F7Ni2RbTl2 in I4/mmm, No. 139
functional: r²SCAN+U
average Bader charge of Rb: 0.90 e
average Bader charge of Tl: 0.87 e
average Bader charge of Ni: 1.49 e
average Bader charge of F: -0.80 e

CaAu2Ga3 in C2/m
functional: r2SCAN meta-GGA
unscreened Drude plasma frequency ħω_p: 4.66 eV
smallest eigenvalue of the unscreened plasma frequency tensor: 3.48 eV
energy of the lowest plasmon mode: 12.81 eV
Q_LSP (−ε′/ε″) at 633 nm: 0.38
percentage of solar radiation absorbed by an opaque slab: 31 %
visible light transmission (VLT) through a 10 nm film: 20 %

Ir4PdB4 in P-1
functional: r2SCAN meta-GGA
density of states at the Fermi energy: 0.33 per eV per atom

F2Zn in P4_2/nmc, No. 137
functional: r2SCAN meta-GGA
E_f: -2.53 eV atom⁻¹
experiment: F2Zn (P42/mnm): formation enthalpy = -764.4 kJ/mol (298 K, fluorine bomb calorimetry)

F12LaRb2Zn3 in R-3m, No. 166
functional: HSE06 hybrid DFT
maximum absolute site-projected moment within Zn spheres: 0.10 Bohr magnetons

double perovskite Ba2DyNbO6
functional: r²SCAN shifted to the HSE06 gap
energy at which direct absorption first reaches 10 per micrometre: 4.90 eV
α at 589 nm (direct transitions only): 0.00 per μm
theoretical maximum power conversion efficiency of a 0.5 μm thick solar cell from direct absorption: 0.0 %

Li3PuS3 in R-3, No. 148
functional: r2SCAN meta-GGA
abs(m_spin) on Pu (SOC): 4.52 Bohr magnetons
total spin magnetic moment with spin-orbit coupling: 4.83 μB per formula unit

La5Ni2Si in I4/mcm, No. 140
functional: r2SCAN meta-GGA
average Bader volume per La atom: 26.0 Å³
average Bader volume per Ni atom: 23.6 Å³
average Bader volume per Si atom: 33.9 Å³

Au2La3Ru in Cmmm, No. 65
functional: r2SCAN meta-GGA
calculated E_gap: 0.00 eV

Hf4Co5Zn in P4/mmm
functional: r2SCAN meta-GGA
V/N: 15.1 Å3/atom

AgPt3Si4Y2 in P-4m2, No. 115
functional: r2SCAN meta-GGA
4d-projected electron count per Y site in the occupied bands: 2.2
centroid of the occupied Y 4d PDOS (E_F = 0): -2.78 eV
5d-projected electron count per Pt site in the occupied bands: 8.9
centroid of the occupied Pt 5d PDOS (E_F = 0): -4.58 eV
4d-projected electron count per Ag site in the occupied bands: 9.7
centroid of the occupied Ag 4d PDOS (E_F = 0): -5.85 eV

Zn6Ga12Al in R-3
functional: r2SCAN meta-GGA
3p-projected electron count per Al site in the occupied bands: 2.2
centroid of the occupied Al 3p PDOS (E_F = 0): -4.18 eV

AgAu2Pt in Cmmm, No. 65
functional: r2SCAN meta-GGA
400–700 nm absorption cross section per volume of a sphere in water in the small-particle limit: 20 μm²/μm³
700–1350 nm absorption cross section per volume of a sphere in water in the small-particle limit: 4.8 μm²/μm³

Y2Se in P-3m1
functional: r²SCAN+rVV10
magnetic moment: 0.00 μB per atom

Hf4N8NbSc3 in R-3m, No. 166
functional: r2SCAN meta-GGA
V_zz(Sc): -0.33 ×10²¹ V/m²
asymmetry parameter of the electric field gradient at Sc: 0.26
modulus of the scandium nuclear quadrupole coupling e²Qq/h: 1.74 MHz
maximum scandium nuclear quadrupole resonance (NQR) frequency: 0.371 MHz
V_zz(Nb): 0.68 ×10²¹ V/m²
asymmetry parameter of the electric field gradient at Nb: 0.00

InIrMg in P4_2/mmc, No. 131
functional: r2SCAN meta-GGA
imaginary dielectric function ε_2 (interband only) at 0.5 eV: 7.9
imaginary dielectric function ε_2 (interband only) at 0.75 eV: 3.0
imaginary dielectric function ε_2 (interband only) at 1 eV: 4.2
imaginary dielectric function ε_2 (interband only) at 1.25 eV: 4.3
imaginary dielectric function ε_2 (interband only) at 1.5 eV: 4.4
imaginary dielectric function ε_2 (interband only) at 2 eV: 5.0

ordered PbTe0.5S0.5 in R-3m, No. 166
functional: r²SCAN+rVV10
6s-projected electron count per Pb site in the occupied bands: 1.9
centre of gravity of the occupied Pb 6s states with respect to the top of the valence band: -7.52 eV
6p-projected electron count per Pb site in the occupied bands: 1.7
5s-projected electron count per Te site in the occupied bands: 1.8
centre of gravity of the occupied Te 5s states with respect to the top of the valence band: -10.76 eV
5p-projected electron count per Te site in the occupied bands: 4.4

Fe5Si in Cmmm
functional: r2SCAN meta-GGA
unscreened Drude plasma frequency ħω_p: 5.14 eV
smallest eigenvalue of the unscreened plasma frequency tensor: 4.79 eV
energy of the lowest plasmon mode: 18.54 eV
Q_LSP (−ε′/ε″) at 633 nm: 0.19
percentage of solar radiation absorbed by an opaque slab: 39 %
visible light transmission (VLT) through a 10 nm film: 26 %

CaIr4La8 in C2/m, No. 12
functional: r2SCAN meta-GGA
elastic constant C44: 18.4 GPa
elastic constant C55: 9.3 GPa
elastic constant C66: 12.2 GPa
elastic constant C15: 1.8 GPa
elastic constant C25: 7.2 GPa
elastic constant C35: 3.0 GPa

ordered CaIn4.5Ga0.5 in P4/mmm, No. 123
functional: r2SCAN meta-GGA
V/N: 25.4 Å3/atom

Al5Ti3 in Pmmm, No. 47
functional: r2SCAN meta-GGA
V/N: 15.8 Å3/atom

Rb7AuO2I2 in Imm2
functional: r²SCAN+rVV10
ΔE_hull: 103 meV/atom
cohesive energy E_c: 2.62 eV atom⁻¹
calculated density: 3.85 g cm⁻³
ΔE_f with SOC: -1.088 eV atom⁻¹

FHSe in P1, No. 1
functional: r²SCAN+rVV10
average Bader volume per H atom: 0.9 Å³
average Bader volume per Se atom: 27.5 Å³
average Bader volume per F atom: 17.1 Å³

In2S3 in R-3c, No. 167
functional: r²SCAN + SOC
r²SCAN energy gap with spin-orbit interaction: 1.01 eV
experiment: In2S3 (I41/amd): band gap = 2.1 eV

Ba4InO12Pu3 in P-1, No. 2
functional: r²SCAN+U
average Bader volume per Ba atom: 23.8 Å³
average Bader volume per In atom: 11.9 Å³
average Bader volume per Pu atom: 15.1 Å³
average Bader volume per O atom: 14.5 Å³

Mn23C6 in Fm-3m
functional: r2SCAN meta-GGA
400–700 nm absorption cross section per volume of a sphere in water in the small-particle limit: 11 μm²/μm³
700–1350 nm absorption cross section per volume of a sphere in water in the small-particle limit: 3.7 μm²/μm³

CuMn2NiSb2 in R3m, No. 160
functional: r2SCAN meta-GGA
modulus of rigidity (G): 50.8 GPa
Young's modulus: 130 GPa
Poisson ratio (ν): 0.28
calculated density: 7.34 g cm⁻³
bulk modulus −V(∂P/∂V): 101 GPa
universal anisotropy index (5G_V/G_R + K_V/K_R − 6): 0.15

CrGa2Sb2 in Ibam, No. 72
functional: r2SCAN meta-GGA
average Bader volume per Cr atom: 12.4 Å³
average Bader volume per Ga atom: 17.6 Å³
average Bader volume per Sb atom: 28.1 Å³

La8Sb3Sn3 in C2, No. 5
functional: r²SCAN+rVV10
remark: metallic, and in good metals electrons carry most of the heat
B/G ratio: 1.87
compressional wave velocity: 3.70 km s⁻¹
S-wave velocity V_S: 2.07 km s⁻¹
Debye sound velocity v_D: 2.30 km s⁻¹
Debye temperature (Θ_D): 214 K
κ_L,min: 0.42 W m⁻¹ K⁻¹

BPd2Pt in Pmmn, No. 59
functional: r2SCAN meta-GGA
E_f: -0.24 eV atom⁻¹

CrCuS3Sr in Cmcm, No. 63
functional: r2SCAN meta-GGA
hole effective density of states (Nv) at 300 K: 2.4e+19 per cm³
energy offset ΔE to the next same-spin valence band: 0.12 eV
depth of the opposite-spin valence-band top below the VBM: 0.03 eV

CoH6U in R-3m, No. 166
functional: HSE06 hybrid DFT
calculated minimum direct band gap: 0.45 eV